According to rev-vdW-DF2, the band of the O-H stretch of hydrogen-bonded OH bonded to Si (the lower in wavenumber of 2 such; one mode per cell) at the reacting site before the step O-SiHCl2* + H2O → O-SiHCl(OH)* + HCl (earlier: SiHCl3 binds at O-H and loses Cl as HCl) on a-SiO$_2$ with 4.1 surface OH sites per nm² (1.5 nm² cell) (remark: one small patch, and a learned potential made the glass) has a mean length of the stretching bonds of 0.992 Å.
According to r2SCAN+rVV10, the band of the symmetric Si-H stretch of SiH2 bonded to Ge and Si (one mode per cell) at the reacting site before the step SiH2* → SiH* + H* (bridging neighbouring atoms of two dimers in one row (Si and Ge)) on otherwise bare Si(001)-2×1 (2.4 nm² cell) has a mean length of the stretching bonds of 1.491 Å and a Cartesian force constant between the bond's two atoms (along the bond) of 16.2 eV/Å².